Compound, Space group, Method, Poisson's ratio (Hill average), Longitudinal speed of sound in a polycrystal [km/s], Transverse speed of sound in a polycrystal [km/s], Elastic Debye temperature [K]
gallium antimonate (GaSbO4), No. 216, DFT-PBEsol, 0.398, 6.357, 2.613, 301.2
N4NbTi3, No. 221, GAM, 0.239, 8.930, 5.227, 800.8
antiperovskite Mg3NSb, -, DFT-r2SCAN, 0.188, 6.500, 4.031, 521.4
La7In, Fm-3m, HISS, 0.309, 2.662, 1.400, 140.7
AuPt7, No. 225, DFT-PBEsol, 0.389, 4.112, 1.752, 237.7
zinc blende magnesium selenide, No. 216, DFT-r2SCAN, 0.341, 4.765, 2.341, 263.6
Pt4SnZr, No. 216, DFT (LDA), 0.355, 4.488, 2.125, 276.8
NPtV3, No. 221, DFT-PBEsol, 0.282, 6.696, 3.687, 538.1
gallium orthovanadate (GaVO4), No. 216, PBEsol+U, 0.420, 7.076, 2.622, 312.9
rock salt yttrium monoarsenide, No. 225, DFT (LDA), 0.229, 5.312, 3.148, 364.0
half-Heusler ZrIrAs, F-43m, DFT-PBEsol, 0.331, 4.978, 2.502, 314.0
MoNV2, No. 12, DFT-PBEsol, 0.308, 7.385, 3.889, 572.4